Computed values

PBE gives the (0001) α-Co surface (10.1 Å thick film) a D(E) averaged from about 0.2 eV below to about 0.2 eV above E_F of 0.992 states/eV per atom, a spin polarisation in the vicinity of the Fermi level of -69.25 % and a maximum local spin moment of 1.750 Bohr magnetons.
LDA predicts that the (001) Ru surface (Fm-3m) (3.7 Å thick film) (remark: doubtful) has a D(E) averaged from about 0.2 eV below to about 0.2 eV above E_F of 1.850 states/eV per atom.
LDA gives the (110) surface of Pt (Fm-3m) (5.6 Å film) a D(E) averaged from about 0.2 eV below to about 0.2 eV above E_F of 1.978 states/eV per atom.
PBEsol gives the (010) Al2 N3 Ti1 surface (Pmmn) (6.1 Å thick film) a D(E) averaged from about 0.2 eV below to about 0.2 eV above E_F of 0.166 states/eV per atom.
PBE gives a sheet of HfVSe4 (C2/m) (1 layer) a D(E) averaged from about 0.2 eV below to about 0.2 eV above E_F of 0.405 states/eV per atom, a spin polarisation in the vicinity of the Fermi level of 77.14 % and a maximum local spin moment of 1.606 Bohr magnetons.
PBEsol gives the (001) surface of rock-salt LaSb (Fm-3m) (9.7 Å film) (remark: doubtful) a D(E) averaged from about 0.2 eV below to about 0.2 eV above E_F of 0.100 states/eV per atom.
PBE+D3(BJ) gives Br3 Ti1 (R-3) a D(E) averaged from about 0.2 eV below to about 0.2 eV above E_F of 0.716 states/eV per atom, a spin polarisation in the vicinity of the Fermi level of 99.99 % and a maximum local spin moment of 0.809 Bohr magnetons.
PBEsol predicts that the (11-20) Mn2 Se1 Te1 surface (R3m) (8.5 Å thick film) (remark: not the ground state) has a D(E) averaged from about 0.2 eV below to about 0.2 eV above E_F of 0.489 states/eV per atom, a spin polarisation in the vicinity of the Fermi level of -23.28 % and a maximum local spin moment of 4.187 Bohr magnetons.
PBEsol predicts that the (001) orthorhombic NiGe surface (Pnma) (8.6 Å thick film) has a D(E) averaged from about 0.2 eV below to about 0.2 eV above E_F of 0.487 states/eV per atom.
LDA predicts that the (11-20) Ba1 Sn5 surface (P6/mmm) (10.7 Å thick film) (remark: doubtful) has a D(E) averaged from about 0.2 eV below to about 0.2 eV above E_F of 0.425 states/eV per atom.
PBE predicts that Mo1 W2 (Fmmm) has a D(E) averaged from about 0.2 eV below to about 0.2 eV above E_F of 0.513 states/eV per atom and an average Fermi velocity of 7.445 10⁵ m/s.
rev-vdW-DF2 predicts that Cu2Sb-type MnAlGe has a D(E) averaged from about 0.2 eV below to about 0.2 eV above E_F of 0.562 states/eV per atom, a spin polarisation in the vicinity of the Fermi level of -26.36 % and a maximum local spin moment of 1.905 Bohr magnetons. Experiment gives it an ordered moment of 1.7 μB (Cu2Sb type, for Mn, M(I) site).
PBE predicts that the (110) surface of NiCuO4 (Imma) (6.0 Å film) has a D(E) averaged from about 0.2 eV below to about 0.2 eV above E_F of 0.510 states/eV per atom, a spin polarisation in the vicinity of the Fermi level of -70.70 % and a maximum local spin moment of 0.293 Bohr magnetons.
PBEsol predicts that the (001) B1 La1 N1 Ni1 surface (P4/nmm) (14.9 Å thick film) has a D(E) averaged from about 0.2 eV below to about 0.2 eV above E_F of 0.489 states/eV per atom.
LDA gives a (100) film of Ni1 Si1 (roughly 8 Å in thickness, outermost Si sites occupied by Al) (remark: doubtful) a D(E) averaged from about 0.2 eV below to about 0.2 eV above E_F of 0.550 states/eV per atom.
PBEsol predicts that the (100) Ge1 Si3 Ti2 surface (C2) (4.2 Å thick film) has a D(E) averaged from about 0.2 eV below to about 0.2 eV above E_F of 0.640 states/eV per atom.
LDA predicts that a sheet of Nb1 Se2 (P63/mmc) (2-layer) has a D(E) averaged from about 0.2 eV below to about 0.2 eV above E_F of 0.843 states/eV per atom.
PBE gives the (100) C1 S1 Ti4 surface (I-4m2) (4.5 Å thick film) a D(E) averaged from about 0.2 eV below to about 0.2 eV above E_F of 0.780 states/eV per atom.
rSCAN predicts that a (110) film of Ta (about 14 Å thick, with Au for the outermost Ta) has a D(E) averaged from about 0.2 eV below to about 0.2 eV above E_F of 0.943 states/eV per atom.
PBE predicts that the (010) Hf1 O4 V1 surface (Cmmm) (6.7 Å thick film) (remark: doubtful) has a D(E) averaged from about 0.2 eV below to about 0.2 eV above E_F of 0.304 states/eV per atom and a spin polarisation in the vicinity of the Fermi level of 100 %.
PBE predicts that the (11-20) C1 Ta1 Ti1 surface (R3m) (7.7 Å thick film) has a D(E) averaged from about 0.2 eV below to about 0.2 eV above E_F of 0.881 states/eV per atom.
optB88-vdW gives the (001) Cd2 Ni3 Sn2 surface (C2/m) (4.9 Å thick film) a D(E) averaged from about 0.2 eV below to about 0.2 eV above E_F of 0.745 states/eV per atom.
WC gives the (0001) delta-Al3Ni2 surface (9.8 Å thick film) a D(E) averaged from about 0.2 eV below to about 0.2 eV above E_F of 0.248 states/eV per atom.
r²SCAN predicts that TiNbGa2 (Pmmm) has a D(E) averaged from about 0.2 eV below to about 0.2 eV above E_F of 0.434 states/eV per atom and an average Fermi velocity of 5.223 10⁵ m/s.
WC predicts that Al1 Co1 Cu1 (I4mm) has a D(E) averaged from about 0.2 eV below to about 0.2 eV above E_F of 0.519 states/eV per atom and an average Fermi velocity of 3.617 10⁵ m/s.
LDA predicts that the (100) Sc1 Sn2 V1 surface (Pmn21) (4.2 Å thick film) has a D(E) averaged from about 0.2 eV below to about 0.2 eV above E_F of 1.015 states/eV per atom, a spin polarisation in the vicinity of the Fermi level of 27.62 % and a maximum local spin moment of 2.570 Bohr magnetons.
RPBE predicts that a (100) film of Co5 Fe2 (~8 Å thick ({310} of the parent cubic lattice), outermost Fe replaced by Ru) has a D(E) averaged from about 0.2 eV below to about 0.2 eV above E_F of 1.261 states/eV per atom, a spin polarisation in the vicinity of the Fermi level of -55.14 % and a maximum local spin moment of 2.659 Bohr magnetons.
PBE predicts that the (100) Au4 Hf1 Zr1 surface (C2/m) (17.4 Å thick film) has a D(E) averaged from about 0.2 eV below to about 0.2 eV above E_F of 0.801 states/eV per atom.
PBE predicts that the (10-10) surface of dhcp Pd (P63/mmc) (9.5 Å film) (remark: doubtful) has a D(E) averaged from about 0.2 eV below to about 0.2 eV above E_F of 2.109 states/eV per atom.
PBE+D3 gives the (110) Ag1 Sr1 Zn2 surface (P4/mmm) (9.7 Å thick film) a D(E) averaged from about 0.2 eV below to about 0.2 eV above E_F of 0.558 states/eV per atom.
PBEsol gives a (001) film of Ag (roughly 10 angstroms thick) a D(E) averaged from about 0.2 eV below to about 0.2 eV above E_F of 0.256 states/eV per atom.
PBE gives the (10-11) Mo2 N1 surface (R-3m) (7.3 Å thick film) a D(E) averaged from about 0.2 eV below to about 0.2 eV above E_F of 0.633 states/eV per atom.